Simulation summary

Within r2SCAN, Rb2LiAlH6 (P-3m1) is found to have a directional harmonic mean hole mass ⟨1/m_h*⟩⁻¹ of 1.038 m_e.
Within PET-OMAD-S (machine-learned potential), BaMg (Pm-3m, cubic) is found to have a modulus of rigidity (Hill average) of 9.90 GPa, a VRH Young's modulus of 24.74 GPa, an elastic stiffness constant C11 of 23.16 GPa, an elastic stiffness constant C12 of 13.04 GPa, an elastic stiffness constant C44 of 15.49 GPa and a Poisson's ratio (Voigt–Reuss–Hill average) of 0.249.
2H-AlP was studied in PBEsol, where its V/N equals 20 Å3/atom.
Within PBEsol, GaAl6P4As3 (R3m, rhombohedral) is found to have a unit-cell edge length a of 3.926 angstrom, a cell length c of 67.34 angstrom, a density of 3.216 g/cm^3, an average nearest-neighbor distance of 2.388 angstrom, a shortest Al–neighbor distance in the first coordination shell of 2.366 angstrom and a longest Al–X distance (X = first-shell neighbor) of 2.454 angstrom.
ScAl2CNO (R-3m, rhombohedral) (uniaxial strain ε = +3% along [11-20]) was studied in AM05 (remark: doubtful: the gap is so narrow that the bands may be crossed or inverted), where its computed lowest direct band-gap energy E_dir equals 0.668 eV.
Nb5Ag (Cmmm) (on the lattice of Nb5Cu) was studied in HSE06, where its computed E_gap equals 0.0 eV.
Ti3IrRh2 (P4/mmm, tetragonal) was studied in r2SCAN, where its unit-cell edge length a equals 2.936 angstrom, its cell length c equals 10.27 angstrom, its density equals 10.15 g/cm^3 and its average nearest-neighbor distance equals 2.680 angstrom.
Within r2SCAN+D3(BJ), Ge3S4Se2 (C2/m, monoclinic) is found to have a density of 4.449 g/cm^3, an average nearest-neighbor distance of 2.421 angstrom, a unit-cell edge length a of 13.50 angstrom, a b of 3.476 angstrom, a cell length c of 8.449 angstrom and a lattice angle β of the conventional cell of 108.4 °.
Within r2SCAN, CaSnTe2 (P4/mmm, tetragonal) is found to have a computed lowest direct band-gap energy E_dir of 0.429 eV.
Within Stillinger-Weber (force field), Zn2STe (P3m1) (+3% uniaxial strain along [11-20], other dimensions held) is found to have a lowest zone-center optical phonon frequency (negative if imaginary) of 46.55 1/cm.
Within PBEsol, W5Nb3 (Pm, monoclinic) is found to have an E_f of 0.1 eV/atom.
Within SevenNet-0 (machine-learned potential), K2PdSe2 (Cmc2_1, orthorhombic) is found to have an incompressibility of 24 GPa.
Zr2CSi (P63/mmc) was studied in mBEEF, where its V/N equals 16 Å3/atom.
Within B3PW91, Sr3Sc2O5S (P4/mmm, tetragonal) is found to have a computed E_gap of 5.1 eV.
Within vdW-DF-cx, orthorhombic LaInO3 (Pnma, orthorhombic) (remark: doubtful: it includes the strain energy of another functional's geometry) is found to have an E_f of -2.7 eV/atom.
Sn2S2SeTe (P3m1) was studied in LDA, where its lowest zone-center optical phonon frequency (negative if imaginary) equals 27.68 1/cm.